Relaxed structures from a DFT study of Cl on N's site beside Cl on N's site in free-standing monolayer h-BN

They can include metastable forms and reference structures, such as a clean host or a free molecule. Learned potentials proposed many of the starting structures, and made any amorphous part.

A slab (B81Cl2N79, charge +2), relaxed in r2SCAN+rVV10:
162
Lattice="22.4948 0 0 -11.2474 19.4811 0 0 0 16" pbc="T T F"
Cl 0.051 1.761 6.496
N 19.911 1.521 7.049
B 20.719 2.638 6.974
B 19.952 0.043 7.097
B 18.588 2.178 7.141
N 18.64 3.608 7.142
B 19.923 4.235 7.117
N 9.975 18.799 7.092
B 11.251 19.318 7.057
N 17.414 1.437 7.237
B 9.982 17.305 7.211
N -9.979 18.796 7.244
N 7.49 18.795 7.193
B 16.166 2.173 7.324
N 16.189 3.61 7.33
B 17.408 4.348 7.263
N -2.458 5.662 7.297
N 17.482 5.768 7.292
B 18.757 6.445 7.306
B 16.228 6.501 7.344
B 17.505 8.634 7.35
B 12.502 12.991 7.348
N 10 14.45 7.328
N 12.499 14.446 7.324
B -8.74 15.148 7.342
B 8.745 15.155 7.323
B 11.249 15.154 7.302
N -8.744 16.61 7.349
N 6.248 16.611 7.333
N 8.742 16.617 7.259
N 11.246 16.623 7.254
B -9.983 17.301 7.286
B 7.484 17.328 7.259
N 4.976 18.757 7.343
B 6.198 19.477 7.256
B 2.54 0.018 7.445
N 14.952 1.44 7.402
B 14.949 4.342 7.397
N 14.982 5.779 7.389
B 13.734 6.506 7.431
N -3.732 7.885 7.353
N 13.746 7.945 7.409
N 16.246 7.933 7.35
B -2.491 8.62 7.414
B 12.498 8.67 7.434
B 14.994 8.662 7.372
N -4.989 10.076 7.358
N -2.491 10.062 7.415
N 12.501 10.113 7.402
N 15 10.102 7.361
B -6.241 10.811 7.357
B -3.741 10.799 7.386
B 11.252 10.833 7.415
B 13.751 10.826 7.37
N -3.745 12.244 7.401
N -6.243 12.257 7.361
N 8.754 12.282 7.428
N 11.251 12.281 7.375
N 13.75 12.273 7.352
B -7.491 12.982 7.355
B -4.992 12.973 7.388
B -2.497 12.968 7.441
B 7.502 12.996 7.432
B 10.002 12.996 7.377
N -7.495 14.434 7.361
N -4.998 14.423 7.412
N 5.002 14.437 7.44
N 7.501 14.445 7.376
B -6.242 15.146 7.402
B 6.246 15.157 7.384
N -6.248 16.6 7.441
N 3.742 16.592 7.43
B -7.484 17.317 7.419
B 4.98 17.311 7.368
B 3.715 19.478 7.405
N 12.477 1.441 7.523
B 13.707 2.17 7.465
N 13.718 3.612 7.461
B 12.477 4.341 7.51
N 12.491 5.782 7.491
B 11.248 6.509 7.528
N -1.242 7.875 7.519
N 11.251 7.95 7.494
B 10.006 8.674 7.519
N 0.002 10.069 7.534
N 7.509 10.117 7.548
N 10.005 10.117 7.471
B -1.247 10.798 7.47
B 6.26 10.836 7.546
B 8.757 10.836 7.483
N -1.249 12.241 7.467
N 1.25 12.249 7.518
N 3.754 12.266 7.524
N 6.256 12.278 7.487
B -0.001 12.97 7.494
B 2.499 12.979 7.511
B 5.002 12.991 7.485
N -2.5 14.415 7.463
N -0.003 14.415 7.495
N 2.498 14.422 7.487
B -3.746 15.14 7.458
B -1.251 15.138 7.494
B 1.245 15.14 7.494
B 3.743 15.146 7.453
N -3.751 16.588 7.504
N -1.254 16.584 7.523
N 1.243 16.585 7.498
B -4.99 17.312 7.51
B -2.498 17.308 7.541
B -0.006 17.307 7.525
B 2.486 17.308 7.466
N -7.493 18.778 7.491
N -0.008 18.752 7.547
N 2.483 18.754 7.466
B 1.232 19.478 7.515
B 5.026 0.005 7.615
B 7.511 0 7.63
N 9.995 1.442 7.613
B 11.236 2.17 7.573
N 11.24 3.613 7.571
B 10.003 4.343 7.617
N 10.004 5.785 7.597
B -1.245 6.438 7.584
B 8.764 6.512 7.634
N 8.759 7.953 7.591
B 0.003 8.632 7.584
B 7.516 8.677 7.609
N 2.507 10.095 7.598
N 5.011 10.113 7.6
B 1.252 10.808 7.551
B 3.758 10.826 7.576
N -4.994 18.76 7.591
N -2.5 18.754 7.591
B -1.251 19.478 7.588
N 5.031 1.447 7.743
N 7.513 1.444 7.689
N 2.545 1.466 7.656
B 8.761 2.172 7.664
B 1.493 2.351 7.696
N 8.759 3.615 7.676
B 7.528 4.347 7.729
N 7.517 5.787 7.711
B 6.281 6.518 7.744
N 1.261 7.921 7.676
N 3.77 7.951 7.734
N 6.267 7.954 7.684
B 2.516 8.662 7.671
B 5.022 8.678 7.674
B 3.833 2.19 7.805
B 6.29 2.177 7.751
N 6.279 3.618 7.789
B 5.058 4.357 7.847
N 5.03 5.791 7.83
B 1.278 6.505 7.829
B 3.794 6.527 7.836
N 3.802 3.623 7.901
N 0.009 5.752 7.92
N 2.537 5.8 7.934
B 2.602 4.389 7.985
N 1.325 3.655 8.085
B 0.136 4.428 8.383
Cl -1.01 3.616 9.504

A slab (B81Cl2N79), relaxed in r2SCAN+rVV10:
162
Lattice="22.4948 0 0 -11.2474 19.4811 0 0 0 16" pbc="T T F"
Cl -0.641 2.503 5.877
B 20.721 2.728 7.227
N 19.956 1.605 7.746
B 19.911 4.223 7.755
N -2.5 5.679 7.901
B 20.063 0.158 7.951
B 18.657 2.203 8.001
N 18.632 3.633 8.011
B 18.742 6.445 8.01
N 7.557 18.859 8.038
B 17.51 0.032 8.106
B 17.417 4.353 8.131
N 17.461 5.781 8.085
B -1.264 6.404 8.132
B 16.218 6.505 8.147
N -3.75 7.894 8.056
N -1.255 7.863 8.106
N 16.229 7.941 8.133
B -2.497 8.609 8.07
B -0.01 8.602 8.148
B 17.495 8.635 8.1
N -4.997 10.08 8.113
N -2.494 10.059 8.088
N 0 10.055 8.135
B -3.741 10.793 8.106
B -1.245 10.785 8.115
B 1.249 10.79 8.146
B 16.248 10.813 8.144
N -3.738 12.239 8.128
N -1.239 12.233 8.126
N 1.259 12.24 8.141
B -2.487 12.96 8.134
B 0.01 12.962 8.138
B 2.508 12.976 8.145
N 0.015 14.41 8.147
N 2.516 14.424 8.144
N 5.023 14.454 8.138
N 7.526 14.486 8.139
B 3.766 15.16 8.141
B 6.274 15.199 8.13
B 8.776 15.234 8.142
N 3.77 16.605 8.145
N 6.289 16.65 8.115
N 8.801 16.701 8.119
B 5.02 17.34 8.131
B 7.542 17.405 8.093
N 5.014 18.781 8.145
N 10.1 18.968 8.134
B 14.999 0.008 8.196
N 7.502 1.431 8.239
N 9.993 1.437 8.231
N 12.483 1.442 8.242
N 14.972 1.45 8.241
N 17.454 1.465 8.155
B 8.744 2.159 8.237
B 11.235 2.165 8.243
B 16.205 2.182 8.222
N 6.235 3.594 8.248
N 8.733 3.604 8.242
N 16.188 3.622 8.233
B 7.482 4.323 8.241
B 9.978 4.333 8.246
B 14.95 4.344 8.244
N 7.48 5.768 8.236
N 9.977 5.779 8.242
N 12.472 5.784 8.248
N 14.966 5.786 8.215
B 6.228 6.483 8.234
B 8.728 6.499 8.233
B 11.225 6.506 8.239
B 13.72 6.508 8.224
N 1.237 7.877 8.185
N 3.731 7.897 8.22
N 6.234 7.929 8.219
N 8.732 7.946 8.221
N 11.229 7.952 8.225
N 13.727 7.951 8.202
B 2.485 8.619 8.188
B 4.981 8.641 8.207
B 7.483 8.665 8.211
B 9.981 8.675 8.217
B 12.48 8.675 8.21
B 14.981 8.667 8.168
N 2.498 10.07 8.164
N 4.995 10.093 8.183
N 7.492 10.114 8.193
N 9.987 10.122 8.203
N 12.485 10.12 8.198
N 14.988 10.108 8.165
B 3.747 10.811 8.167
B 6.244 10.834 8.179
B 8.741 10.848 8.19
B 11.238 10.848 8.198
B 13.739 10.837 8.183
N -6.243 12.256 8.158
N 3.76 12.261 8.153
N 6.259 12.287 8.161
N 8.751 12.299 8.175
N 11.243 12.296 8.191
N 13.743 12.281 8.186
B -7.493 12.987 8.18
B -4.987 12.967 8.152
B 5.009 13.003 8.15
B 7.509 13.029 8.158
B 9.999 13.03 8.178
B 12.496 13.015 8.192
N -7.488 14.429 8.197
N -4.982 14.41 8.174
N -2.483 14.406 8.153
N 10.009 14.484 8.169
N 12.499 14.463 8.2
B -6.23 15.135 8.198
B -3.731 15.13 8.173
B -1.234 15.132 8.158
B 1.264 15.14 8.151
B -8.735 15.163 8.211
B 11.256 15.208 8.191
N -8.729 16.604 8.236
N -6.223 16.576 8.223
N -3.729 16.574 8.194
N -1.233 16.577 8.175
N 1.265 16.586 8.165
N 11.264 16.665 8.202
B -9.971 17.349 8.242
B -7.467 17.298 8.247
B -4.975 17.297 8.219
B -2.482 17.3 8.193
B 0.013 17.305 8.18
B 2.513 17.316 8.167
B 10.054 17.463 8.154
N -4.973 18.741 8.238
N -2.485 18.745 8.211
N 0.008 18.75 8.202
N 2.506 18.76 8.195
B -3.731 19.468 8.23
B -1.242 19.473 8.215
B 1.252 19.478 8.215
B 0.162 0.205 8.282
N 2.514 1.402 8.332
N 5.009 1.423 8.274
B 3.752 2.133 8.3
B 6.251 2.15 8.253
B 13.722 2.171 8.255
N 3.728 3.567 8.282
N 11.225 3.61 8.254
N 13.711 3.615 8.266
B 2.449 4.228 8.342
B 4.978 4.304 8.257
B 12.467 4.339 8.258
N 2.465 5.691 8.312
N 4.978 5.746 8.25
B 1.227 6.429 8.28
B 3.717 6.444 8.259
N -7.453 18.735 8.275
N -9.952 18.787 8.295
B -8.685 19.451 8.304
B -6.215 19.463 8.264
B 1.181 1.942 8.422
N -0.022 5.688 8.394
N 1.187 3.447 8.502
B 0.082 4.311 8.838
Cl -1.042 3.721 10.123

A slab (B81Cl2N79, charge +1, net moment 1 μB), relaxed in r2SCAN+rVV10:
162
Lattice="22.4948 0 0 -11.2474 19.4811 0 0 0 16" pbc="T T F"
Cl -1.938 3.528 6.587
Cl 0.163 1.34 7.192
B 1.462 2.206 8.242
B 11.306 19.278 8.269
B -1.654 3.038 8.366
N 2.571 1.412 8.523
N 1.239 3.555 8.533
N -9.937 18.718 8.539
N 10.024 18.825 8.549
B -0.072 4.201 8.65
B -8.679 19.439 8.587
B 20.047 0.198 8.684
N 20.047 1.681 8.747
B 3.807 2.152 8.778
N 3.75 3.586 8.825
B 2.506 4.309 8.755
N -0.06 5.642 8.821
N 2.474 5.729 8.845
B 1.206 6.423 8.842
N 11.258 16.619 8.83
B -9.963 17.278 8.786
B 10.007 17.349 8.766
N -7.464 18.74 8.791
N 7.566 18.876 8.839
N 5.025 1.428 8.907
B 5.005 4.322 8.942
B 3.734 6.474 8.917
N 1.221 7.871 8.891
N 3.732 7.911 8.931
B -0.017 8.617 8.947
B 2.477 8.622 8.913
N 2.489 10.07 8.928
B 1.245 10.799 8.949
B 3.741 10.812 8.941
N 3.753 12.262 8.941
B 5.003 13.001 8.944
N 5.018 14.453 8.935
N 7.51 14.463 8.935
B 6.266 15.193 8.922
B 8.755 15.187 8.92
B 11.251 15.163 8.94
N -8.725 16.582 8.908
N 8.768 16.649 8.854
N 6.286 16.653 8.905
B -7.468 17.291 8.893
B 7.532 17.403 8.857
B -6.211 19.464 8.892
B 17.52 0.047 8.996
B 6.273 2.159 8.998
N 6.247 3.6 9.011
N 4.985 5.758 8.965
B -1.282 6.439 8.982
B 6.239 6.491 9.021
N -1.264 7.881 9.005
N 6.235 7.933 9.016
B 4.986 8.65 8.97
B 7.487 8.663 9.05
N -0.005 10.063 8.968
N 4.991 10.095 8.961
N 7.489 10.108 9.028
B -1.25 10.797 9.02
B 6.242 10.829 8.984
B 8.739 10.836 9.047
N -1.243 12.243 9.02
N 1.255 12.246 8.964
N 6.251 12.278 8.962
N 8.745 12.284 9.012
B 0.007 12.971 8.995
B 2.504 12.982 8.955
B 7.499 13.009 8.97
B 9.994 13.004 9.016
N -7.489 14.423 9.049
N -2.486 14.415 9.043
N 0.014 14.418 9.007
N 2.514 14.43 8.968
N 12.498 14.442 9.005
N 10 14.457 8.961
B -8.735 15.136 8.995
B -6.233 15.135 9.034
B -3.733 15.136 9.047
B -1.235 15.14 9.031
B 1.263 15.148 8.999
B 3.763 15.165 8.957
N -6.229 16.581 8.981
N -3.732 16.582 9.034
N -1.233 16.585 9.046
N 1.268 16.594 9.027
N 3.773 16.612 8.979
B -4.974 17.3 8.998
B -2.48 17.306 9.049
B 2.517 17.324 9.029
B 5.02 17.348 8.96
N -4.977 18.747 8.981
N 5.027 18.791 9.018
B -3.726 19.472 9.036
B 12.509 0.002 9.125
B 15.012 0.015 9.109
N 7.511 1.436 9.053
N 10.003 1.44 9.131
B 8.759 2.163 9.104
B 18.732 2.209 9.109
N 8.743 3.607 9.12
B 7.498 4.329 9.073
B 19.856 4.342 9.105
N -2.535 5.748 9.148
N 7.486 5.771 9.074
B 8.737 6.499 9.118
N 8.734 7.943 9.103
B -2.509 8.631 9.101
B 9.984 8.668 9.132
N -2.5 10.073 9.079
N 9.986 10.114 9.1
B -3.748 10.806 9.118
B 11.236 10.834 9.113
N -3.742 12.249 9.088
N -6.247 12.261 9.126
N 11.241 12.281 9.067
N 13.742 12.273 9.114
B -7.495 12.98 9.099
B -4.991 12.973 9.094
B -2.49 12.969 9.05
B 12.493 12.993 9.065
N -4.987 14.417 9.062
B 0.017 17.312 9.056
N -2.484 18.751 9.066
N 0.014 18.757 9.094
N 2.517 18.768 9.088
B -1.235 19.477 9.099
N 12.499 1.445 9.185
N 14.998 1.454 9.217
N 17.502 1.474 9.151
B 11.249 2.167 9.178
B 13.742 2.171 9.241
N 11.236 3.611 9.209
B 9.99 4.334 9.169
N 9.983 5.777 9.171
B 11.231 6.503 9.214
N -3.763 7.927 9.217
N 11.231 7.947 9.191
B 12.48 8.669 9.213
B 17.481 8.658 9.241
N -5.004 10.096 9.181
N 12.484 10.113 9.167
N 14.986 10.109 9.207
B 13.736 10.829 9.165
B 16.241 10.82 9.175
B 16.238 2.181 9.269
N 13.726 3.614 9.302
B 12.479 4.337 9.265
N 12.477 5.781 9.274
B 13.722 6.506 9.311
B 18.711 6.495 9.27
N 13.728 7.949 9.274
N 16.227 7.947 9.304
B 14.977 8.669 9.265
N 16.209 3.619 9.389
N 18.674 3.629 9.367
B 14.962 4.342 9.363
B 17.431 4.355 9.413
N 14.97 5.785 9.372
N 17.464 5.789 9.392
B 16.214 6.511 9.366

A slab (B81Cl2N79, charge +2), relaxed in HSE06:
162
Lattice="22.4557 0 0 -11.2278 19.4472 0 0 0 16" pbc="T T F"
Cl 0.045 1.755 6.504
N 19.874 1.516 7.024
B 20.679 2.628 6.968
B 11.229 19.286 7.032
B 19.915 0.039 7.064
B 18.553 2.174 7.095
N 18.606 3.602 7.098
B 19.886 4.227 7.097
N 7.474 18.76 7.145
N 9.955 18.764 7.061
N 17.38 1.434 7.171
B 16.134 2.169 7.246
B 17.375 4.34 7.202
N 17.451 5.757 7.237
N 8.725 16.586 7.216
N 11.225 16.594 7.217
B 7.468 17.296 7.21
B 9.963 17.274 7.173
N -9.964 18.763 7.215
B 6.184 19.442 7.194
N 14.922 1.437 7.315
N 16.158 3.604 7.252
B 14.919 4.334 7.315
N -2.454 5.651 7.274
N 14.954 5.769 7.314
B 18.724 6.432 7.267
B 16.198 6.489 7.281
N -3.727 7.87 7.314
N 13.72 7.931 7.342
N 16.217 7.919 7.293
B 14.967 8.646 7.312
B 17.473 8.617 7.302
N -4.981 10.058 7.313
N 12.477 10.095 7.344
N 14.973 10.084 7.306
B -6.231 10.791 7.307
B -3.736 10.779 7.345
B 13.725 10.807 7.315
N -6.234 12.235 7.314
N 11.23 12.259 7.325
N 13.725 12.251 7.302
B -4.985 12.95 7.343
B -7.479 12.958 7.308
B 9.983 12.973 7.329
B 12.478 12.968 7.301
N -7.484 14.408 7.318
N 7.486 14.419 7.328
N 9.981 14.424 7.284
N 12.475 14.421 7.281
B -8.727 15.121 7.301
B 6.233 15.13 7.331
B 8.728 15.128 7.277
B 11.228 15.128 7.26
N -8.73 16.58 7.311
N 6.234 16.581 7.277
B -9.968 17.271 7.252
B 4.969 17.279 7.303
N 4.964 18.723 7.271
B 3.705 19.443 7.324
B 2.534 0.018 7.414
N 12.452 1.437 7.436
B 13.68 2.165 7.377
N 13.691 3.605 7.373
B 12.453 4.333 7.427
N 12.467 5.772 7.413
B 13.708 6.494 7.356
N 11.23 7.936 7.427
B -2.488 8.604 7.381
B 12.475 8.654 7.37
N -2.488 10.043 7.379
N 9.986 10.099 7.416
B -1.247 10.778 7.433
B 8.74 10.817 7.431
B 11.232 10.814 7.36
N -3.74 12.222 7.358
N -1.248 12.218 7.424
N 6.243 12.256 7.439
N 8.737 12.261 7.379
B -2.494 12.945 7.397
B -0.003 12.947 7.446
B 4.991 12.968 7.436
B 7.487 12.972 7.383
N -4.991 14.396 7.368
N -2.498 14.388 7.414
N -0.005 14.389 7.441
N 2.491 14.396 7.431
N 4.991 14.411 7.386
B -6.233 15.119 7.358
B -3.741 15.113 7.409
B -1.251 15.11 7.439
B 1.24 15.113 7.435
B 3.734 15.118 7.394
N -6.24 16.57 7.399
N 1.238 16.555 7.43
N 3.733 16.562 7.363
B -7.473 17.287 7.38
B 2.479 17.277 7.394
N 2.475 18.72 7.385
B 1.227 19.443 7.433
N 9.976 1.439 7.539
B 11.214 2.165 7.491
N 11.218 3.606 7.49
B 9.983 4.335 7.545
N 9.985 5.774 7.528
B 11.226 6.497 7.456
N -1.241 7.86 7.491
N 8.743 7.939 7.533
B 9.987 8.659 7.459
N 0.001 10.051 7.499
N 7.495 10.1 7.498
B 1.248 10.789 7.512
B 3.75 10.807 7.533
B 6.248 10.817 7.499
N 1.246 12.227 7.473
N 3.746 12.244 7.477
B 2.492 12.955 7.461
N -3.746 16.558 7.452
N -1.254 16.554 7.461
B -4.983 17.281 7.462
B -2.495 17.277 7.481
B -0.009 17.276 7.456
N -7.482 18.745 7.454
N -4.987 18.727 7.541
N -2.498 18.721 7.527
N -0.011 18.719 7.471
B -1.251 19.444 7.516
B 5.016 0.004 7.572
B 7.497 -0.001 7.572
N 7.499 1.441 7.631
N 2.542 1.464 7.626
B 8.745 2.168 7.597
N 8.743 3.608 7.611
B -1.243 6.426 7.562
B 8.748 6.501 7.573
N 1.258 7.907 7.646
N 6.255 7.94 7.637
B 0.001 8.616 7.554
B 2.511 8.647 7.635
B 5.013 8.663 7.631
B 7.501 8.662 7.557
N 2.501 10.077 7.559
N 5.001 10.095 7.556
N 5.022 1.444 7.699
B 6.278 2.173 7.699
B 1.492 2.349 7.672
N 6.268 3.611 7.738
B 7.514 4.339 7.672
N 7.504 5.777 7.656
B 6.269 6.507 7.696
N 3.763 7.938 7.695
B 3.826 2.186 7.767
B 5.049 4.35 7.803
N 5.021 5.781 7.787
B 1.276 6.495 7.801
B 3.788 6.517 7.798
N 3.797 3.617 7.864
N 0.01 5.744 7.9
N 2.534 5.791 7.901
B 2.599 4.382 7.955
N 1.326 3.651 8.064
B 0.141 4.425 8.37
Cl -0.995 3.621 9.496

A slab (B81Cl2N79, charge +1, net moment 1 μB), relaxed in HSE06:
162
Lattice="22.4557 0 0 -11.2278 19.4472 0 0 0 16" pbc="T T F"
Cl -1.915 3.488 6.574
Cl 0.182 1.33 7.235
B 1.463 2.2 8.283
B -1.663 3.023 8.348
B 11.29 19.242 8.305
N 2.567 1.409 8.581
N 1.238 3.551 8.56
N -9.919 18.684 8.591
N 10.006 18.79 8.571
B -8.665 19.405 8.65
B 20.009 0.196 8.693
N 20.008 1.677 8.742
B -0.072 4.196 8.657
B 3.8 2.149 8.836
B 2.501 4.302 8.786
N -0.061 5.634 8.828
B -9.947 17.248 8.839
B 9.989 17.319 8.794
N 3.743 3.581 8.87
N 2.47 5.722 8.867
B 1.203 6.413 8.857
B 3.727 6.464 8.944
N 1.218 7.859 8.91
B 2.472 8.608 8.935
B 6.254 15.168 8.945
B 8.739 15.161 8.948
N 6.274 16.624 8.926
N 8.751 16.619 8.876
N 11.237 16.59 8.872
B 7.517 17.373 8.875
N -7.452 18.708 8.862
N 7.551 18.843 8.852
B 17.488 0.047 9.013
N 5.016 1.426 8.974
B 4.995 4.315 8.989
N 4.975 5.75 9.001
B -1.282 6.429 8.986
N -1.263 7.869 9.021
N 3.725 7.899 8.955
B -0.018 8.603 8.968
B 4.976 8.636 8.997
N -0.006 10.046 8.997
N 2.484 10.054 8.953
N 4.982 10.078 8.986
B 1.241 10.781 8.978
B 3.734 10.794 8.967
B 6.23 10.811 9.012
N 1.251 12.226 8.998
N 3.746 12.241 8.968
N 6.239 12.257 8.988
N 8.728 12.263 9.05
B 0.006 12.95 9.04
B 2.499 12.96 8.987
B 4.993 12.979 8.97
B 7.484 12.987 8.999
N 2.509 14.405 9.003
N 5.008 14.429 8.961
N 7.496 14.438 8.96
N 9.981 14.432 9
B 1.26 15.122 9.046
B 3.755 15.139 8.988
B 11.23 15.137 8.987
N -8.711 16.553 8.973
N 3.765 16.584 9.011
B -7.456 17.262 8.965
B 5.01 17.318 8.987
N 5.017 18.758 9.045
B -6.201 19.431 8.966
B 14.985 0.015 9.148
N 7.496 1.434 9.128
B 6.261 2.156 9.067
B 18.698 2.205 9.107
N 6.235 3.595 9.071
B 7.484 4.323 9.135
B 19.82 4.335 9.086
N -2.533 5.739 9.139
N 7.472 5.762 9.13
B 6.227 6.481 9.064
N 6.223 7.92 9.051
B -2.505 8.616 9.129
B 7.473 8.649 9.092
N -2.496 10.057 9.12
N 7.475 10.092 9.064
B -1.249 10.779 9.06
B 8.723 10.817 9.09
N -1.242 12.222 9.07
N 11.219 12.261 9.124
B -2.487 12.947 9.111
B 9.975 12.982 9.06
B 12.47 12.971 9.128
N -7.478 14.399 9.121
N -4.979 14.393 9.135
N -2.483 14.39 9.111
N 0.013 14.393 9.06
N 12.475 14.417 9.065
B -8.721 15.111 9.061
B -6.223 15.109 9.108
B -3.728 15.11 9.119
B -1.234 15.114 9.095
N -6.22 16.553 9.057
N -3.726 16.554 9.11
N -1.232 16.557 9.115
N 1.264 16.566 9.08
B -4.967 17.271 9.075
B -2.477 17.276 9.123
B 0.016 17.282 9.119
B 2.511 17.294 9.074
N -4.97 18.715 9.059
N -2.481 18.719 9.142
N 2.512 18.735 9.137
B -3.721 19.439 9.114
B 12.487 0.003 9.185
N 9.985 1.438 9.206
N 12.477 1.443 9.25
N 17.47 1.472 9.165
B 8.742 2.16 9.179
B 11.229 2.163 9.25
N 8.726 3.601 9.192
B 9.971 4.327 9.241
N 9.964 5.768 9.241
B 8.72 6.489 9.178
N -3.757 7.914 9.245
N 8.717 7.93 9.157
B 9.965 8.654 9.192
N -4.995 10.079 9.239
N 9.967 10.097 9.155
N 12.461 10.096 9.236
B -3.742 10.788 9.172
B 11.215 10.816 9.174
B 13.711 10.811 9.234
B 16.212 10.801 9.24
N -6.237 12.24 9.196
N -3.737 12.229 9.151
N 13.716 12.252 9.183
B -4.983 12.951 9.163
B 14.972 12.958 9.17
N 0.013 18.724 9.162
B -1.233 19.444 9.173
N 14.972 1.452 9.259
B 13.718 2.168 9.297
B 16.21 2.177 9.296
N 11.215 3.605 9.282
B 12.456 4.33 9.333
N 12.454 5.771 9.343
B 11.21 6.493 9.284
B 18.678 6.483 9.282
N 11.21 7.934 9.259
N 13.703 7.935 9.34
B 17.45 8.643 9.287
B 12.457 8.655 9.281
B 14.951 8.654 9.328
N 14.959 10.092 9.275
N 13.701 3.608 9.362
N 16.181 3.612 9.419
N 18.641 3.624 9.357
B 14.936 4.334 9.412
B 17.401 4.348 9.426
N 14.944 5.775 9.425
N 17.434 5.778 9.413
B 13.698 6.495 9.374
B 16.185 6.5 9.408
N 16.199 7.934 9.356

A slab (B81Cl2N79), relaxed in HSE06:
162
Lattice="22.4557 0 0 -11.2278 19.4472 0 0 0 16" pbc="T T F"
Cl -0.673 2.514 5.856
B 20.676 2.724 7.224
N 19.919 1.602 7.746
B 19.873 4.218 7.765
N -2.496 5.67 7.916
B 20.027 0.158 7.952
B 18.623 2.2 7.998
N 18.598 3.628 8.01
B 18.71 6.434 8.02
N 7.544 18.827 8.039
B 17.479 0.032 8.105
B 17.384 4.347 8.128
N 17.43 5.772 8.087
B -1.26 6.394 8.145
B 16.189 6.495 8.145
N -1.253 7.85 8.113
N -3.744 7.881 8.067
N 16.201 7.929 8.133
B -2.493 8.594 8.078
B -0.009 8.588 8.145
B 17.465 8.62 8.105
N -2.49 10.042 8.09
N 0.001 10.038 8.123
N -4.988 10.063 8.118
N 2.494 10.053 8.144
B -3.735 10.774 8.109
B -1.242 10.767 8.107
B 1.247 10.772 8.126
B 3.74 10.793 8.144
B 16.22 10.794 8.144
N -3.732 12.218 8.126
N -1.237 12.213 8.112
N 1.257 12.22 8.115
N 3.753 12.241 8.124
N 6.249 12.266 8.14
B -4.978 12.945 8.149
B -2.482 12.938 8.124
B 0.01 12.94 8.116
B 2.504 12.954 8.117
B 5.001 12.981 8.125
B 7.496 13.008 8.144
N -2.479 14.381 8.139
N 0.015 14.385 8.126
N 2.512 14.4 8.119
N 5.015 14.429 8.116
N 7.513 14.462 8.128
B -1.232 15.106 8.141
B 1.262 15.114 8.131
B 3.759 15.134 8.12
B 6.263 15.173 8.116
B 8.761 15.209 8.138
N 3.763 16.577 8.133
N 6.278 16.622 8.107
N 8.786 16.674 8.118
B 5.012 17.31 8.125
B 7.529 17.375 8.09
N 5.006 18.749 8.145
N 10.084 18.937 8.135
B 14.973 0.008 8.197
N 7.489 1.43 8.231
N 9.975 1.435 8.228
N 12.461 1.44 8.247
N 14.944 1.448 8.242
N 17.422 1.463 8.151
B 6.24 2.148 8.25
B 8.729 2.157 8.232
B 11.215 2.162 8.245
B 16.175 2.179 8.217
N 8.718 3.599 8.239
N 16.158 3.616 8.224
B 7.469 4.317 8.241
B 9.96 4.327 8.244
B 14.922 4.337 8.238
N 7.467 5.76 8.234
N 9.96 5.77 8.239
N 12.449 5.775 8.246
N 14.939 5.777 8.207
B 6.217 6.473 8.235
B 8.713 6.489 8.229
B 11.205 6.496 8.237
B 13.696 6.498 8.219
N 1.236 7.864 8.182
N 3.725 7.884 8.218
N 6.223 7.917 8.215
N 8.717 7.933 8.216
N 11.209 7.939 8.222
N 13.703 7.938 8.197
B 2.482 8.605 8.179
B 4.973 8.627 8.2
B 7.47 8.651 8.203
B 9.964 8.661 8.212
B 12.458 8.661 8.205
B 14.955 8.653 8.163
N 4.987 10.076 8.167
N 7.479 10.098 8.182
N 9.97 10.106 8.198
N 12.463 10.104 8.195
N 14.962 10.092 8.16
B 6.234 10.816 8.162
B 8.726 10.83 8.182
B 11.218 10.83 8.195
B 13.715 10.819 8.179
N -6.233 12.236 8.157
N 8.736 12.279 8.166
N 11.224 12.276 8.19
N 13.719 12.261 8.183
B -7.48 12.965 8.178
B 9.982 13.009 8.175
B 12.474 12.993 8.192
N -7.475 14.405 8.193
N -4.974 14.386 8.165
N 12.477 14.439 8.201
N 9.992 14.461 8.168
B -8.72 15.138 8.208
B -6.219 15.11 8.188
B -3.725 15.104 8.16
B 11.236 15.183 8.191
N -6.212 16.548 8.207
N -3.722 16.546 8.177
N -1.231 16.549 8.16
N -8.714 16.576 8.229
N 1.263 16.558 8.152
N 11.244 16.638 8.203
B -9.954 17.319 8.239
B -7.454 17.269 8.232
B -4.966 17.268 8.201
B -2.477 17.27 8.178
B 0.013 17.275 8.17
B 2.509 17.287 8.159
B 10.036 17.436 8.155
N -4.964 18.709 8.22
N -2.48 18.713 8.198
N 0.008 18.718 8.198
N 2.502 18.728 8.195
B -6.204 19.43 8.249
B -3.725 19.435 8.216
B -1.239 19.439 8.208
B 1.25 19.445 8.216
B 0.163 0.205 8.278
N 2.511 1.4 8.327
N 5.001 1.421 8.267
B 3.747 2.131 8.298
B 13.698 2.168 8.257
N 3.722 3.562 8.288
N 6.224 3.589 8.251
N 11.205 3.605 8.255
N 13.686 3.61 8.266
B 2.445 4.221 8.348
B 4.97 4.298 8.264
B 12.445 4.332 8.258
N 2.462 5.682 8.317
N 4.97 5.738 8.257
B 1.226 6.419 8.285
B 3.711 6.434 8.263
N -7.44 18.704 8.258
N -9.935 18.756 8.289
B -8.669 19.418 8.294
B 1.182 1.94 8.419
N -0.019 5.68 8.406
N 1.186 3.441 8.506
B 0.087 4.305 8.852
Cl -1.023 3.723 10.144
